Simulation summary

At the HSE06 ΔSCF on r²SCAN geometries level, a pair made of a substitutional Sb dopant and a substitutional As dopant in diamond-cubic Ge (at the measured lattice, charge 0, atom: As with 5 Ge at 2.43 to 3.14 Å, part of the defect) (remark: such values missed their lab check; one k-point can split like atoms by about 0.3 eV) shows a core-level As 3d binding-energy shift (relative to As on Ge's site at charge +1) of -1.25 eV. According to RPBE, an ordered alloy with Mg on 1 of 8 In sites in InP [F-43m] (neutral In7MgP8 cell of symmetry F-43m, in tension along [111], other stresses relaxed) has a true tensile stress (at 1% tensile strain) of 0.77 GPa, a true tensile stress (at 2.5% tensile strain) of 1.91 GPa, a true tensile stress (at 5% tensile strain) of 3.82 GPa, a true tensile stress (at 7.5% tensile strain) of 5.69 GPa, a true tensile stress (at 10% tensile strain) of 7.36 GPa and a true tensile stress (at 12.5% tensile strain) of 8.65 GPa. At the HSE06 on r²SCAN geometries level, Zn-site-doped ZnO (P63mc, [Hf]/([Hf]+[Zn]) = 6.25%, N_Hf = 2.6×10²¹ cm⁻³) (periodically repeated neutral impurity with 3m point symmetry, at the pure host's r2SCAN lattice constants, SOC not included) (remark: not checked against measurements; another form is close in energy, and other methods may prefer it) shows a band velocity relative to the undoped band's (corrected for the array's band folding, at the Fermi surface) of 0.97, a spectral weight kept by the unfolded band (at the Fermi surface) of 76 %, a share of the band on Hf (at the Fermi surface) of 3.9 % and a share of the band on the replaced atom before doping (at the Fermi surface) of 2.6 %. At the LAK on r²SCAN geometries level, an O atom (bonded to 2 In and 1 Ga; 2.83 Å from the defect) at an O vacancy holding one H (charge +1; as H on metal; the missing O was bonded to 1 In, 2 Ga and 1 Zn; nearest metals Ga at 2.0 Å, Zn at 2.1 Å, In at 2.3 Å, Ga at 2.4 Å and Ga at 3.4 Å) in a-In–Ga–Zn–O with cation ratio In:Ga:Zn = 2:3:1 (remark: such values missed their lab check; a learned potential made the glass; includes a lasting rearrangement of the glass) shows a quadrupole coupling C_Q of ¹⁷O of 4.10 MHz. At the r²SCAN ΔSCF on r²SCAN+rVV10 geometries level, a Cl atom (in Cl4W; bonded to W, and to Co of the surface; one of 3 alike) of the adsorbed product of the step WCl5 → WCl4* + Cl* on adsorbate-free Co(0001) (θ = 1.19 nm⁻²) (remark: not checked against measurements; the program warned about the relaxation's electronic state; the product may have lower forms) shows a core-level Cl 2p3/2 binding-energy shift (relative to Cl bonded to H in gaseous HCl, after adding the adsorbate-free surface's work function) of -3.78 eV, an initial-state part of the Cl 2p3/2 shift (relative to Cl bonded to H in gaseous HCl, after adding the adsorbate-free surface's work function) of 0.47 eV and a final-state (screening) part of the Cl 2p3/2 shift (relative to Cl bonded to H in gaseous HCl, after adding the adsorbate-free surface's work function) of -4.25 eV. According to transition-state theory on PBEsol with r²SCAN+rVV10's prefactor, a single Si atom adsorbed on Ir(100) (remark: the same calculation in r2SCAN+rVV10 missed its lab check on barriers) has a rate per path of hopping in the easiest direction (25 °C) of 5e-10 s⁻¹, a rate per path of hopping in the easiest direction (100 °C) of 1.5e-05 s⁻¹, a rate per path of hopping in the easiest direction (250 °C) of 1.8 s⁻¹ and a rate per path of hopping in the easiest direction (400 °C) of 1200 s⁻¹. At the r²SCAN ΔSCF level, an In atom (with a share of the trapped electrons; neighbours O at 2.14, 2.16, 2.17 and 2.18 Å; nearest metal In at 3.05 Å; 5.47 Å from the defect) at interstitial H (charge -1; as a hydroxyl; nearest metals In at 2.6 Å, In at 2.7 Å, In at 2.7 Å, In at 3.0 Å and In at 3.1 Å) in amorphous In-Zn mixed oxide with a molar In-to-Zn ratio of 5:1 (remark: not checked against measurements; a learned potential made the glass; it may ionize in a larger cell; metals trap two of the electrons, and in HSE06 such forms are almost never as stable as charge +1; includes a lasting rearrangement of the glass; without the cell's charged background, about 0.2 eV higher per unit of positive charge) shows a core-level In 3d binding-energy shift (relative to its element's mean in the defect-free film) of -0.47 eV. According to DFT (r2SCAN), an O atom (bonded to 2 In and 1 Ga; 2.58 Å from the defect) at interstitial H (charge +1; as a hydroxyl; nearest metals In at 2.5 Å, Zn at 2.5 Å, Zn at 2.5 Å, Ga at 2.8 Å and Zn at 3.1 Å) in amorphous InGaZnO4 (remark: such values missed their lab check; a learned potential made the glass) has a quadrupole coupling C_Q of ¹⁷O of 3.50 MHz and a field-gradient asymmetry η of 0.72.